DFT results

Within DFT (r2SCAN), monoclinic LiSbS (P2_1/m, monoclinic) is found to have a lattice constant a of 4.513 Å, a lattice constant b of 4.394 Å, a lattice constant c of 7.103 Å, a density of 3.791 g/cm³, a mean distance to the nearest neighbour of 2.444 Å and a β of the conventional cell of 90.90 °. cubic LiYAuGa (F-43m, cubic) was studied in DFT (LDA), where its calculated smallest direct gap equals 1.261 eV. orthorhombic AgHg2BSe2S2 (Pmn2_1, orthorhombic) was studied in DFT (r2SCAN), where its formation energy equals -0.25 eV per atom. orthorhombic Sr2MgCu (Cmmm, orthorhombic) was studied in DFT (r2SCAN), where its density of states within about 0.4 eV of the Fermi level equals 0.810 states/eV per atom and its highest zone-centre vibration of the computed cell equals 169.2 cm⁻¹. Within SevenNet-0 (machine-learned potential), orthorhombic Rb2MgO2 (Ibam, orthorhombic) is found to have a shear modulus (Hill average) of 8.69 GPa, a Young's modulus (Hill average) of 23.91 GPa, a Poisson's ratio (Hill average) of 0.376, a longitudinal speed of sound in a polycrystal of 3.398 km/s, a transverse speed of sound in a polycrystal of 1.514 km/s and an elastic Debye temperature of 187.7 K. Within SevenNet-0 (machine-learned potential), hexagonal Mg2BeBN3 (P6_3/mmc, hexagonal) is found to have a lowest optical phonon at the zone centre (negative if imaginary) of 55.58 cm⁻¹. Within vdW-DF, tetragonal NaGa4 (I4/mmm, tetragonal) is found to have a calculated band gap of 0.00 eV. Within DFT (PBEsol), Pb3Sn3Se2Te4 (C2/m) (+1.5% biaxial strain in the (010) plane) is found to have an energy relative to the unstrained cell of 3.804 meV/atom and a mean in-plane stress, positive in tension of 1.295 GPa.